Q: What does DFT (r2SCAN) give for the (101̄0) facet of AlNbTi (space group P6₃/mmc) (7.9 Å thin film)?
A: The surface energy σ is 2.49 J/m².

Q: What does DFT (r2SCAN) give for the (112̄0) facet of Zr₂HfN (space group R3̄m) (9.6 Å thin film)?
A: The surface energy σ is 2.04 J/m².

Q: What does r2SCAN+rVV10 give for the (0 0 1) facet of AuNiY (space group P2₁/c) (13.7 Å thin film)?
A: The surface energy σ is 1.74 J/m².

Task: estimate the r2SCAN+SOC result for the (010) surface of La3Ag3In (space group P-1) (11.2 Å film) (remark: doubtful: it includes the strain energy of another functional's geometry).
Answer: surface energy σ 0.73 J/m²